First-principles data

Within GGA-PBEsol, TiV2MoO6 (R3) (+2.4% biaxial strain in the (11-20) plane) is found to have a V/N of 10.1 Å^3/atom.
CeAu2Al (Fm-3m) was studied in LDA (remark: doubtful), where its mean carrier speed at the Fermi energy equals 2.468 10⁵ m/s.